{"compound": "In₃ZnCo₈Mn₄", "space_group": "Pm3̄m, cubic", "method": "HSE06", "net spin moment [μ_B/atom]": 1.77}
{"compound": "KO₄Cl", "space_group": "P4₂/nmc, tetragonal", "method": "PBEsol", "orientationally averaged electronic relative permittivity εr,∞": 2.200, "n∞ (orientational average)": 1.483, "birefringence (ne − no)": 0.003, "lab value": "KO4Cl (orthorhombic, Pnma): refractive index = 1.4737 (anisotropic crystal)"}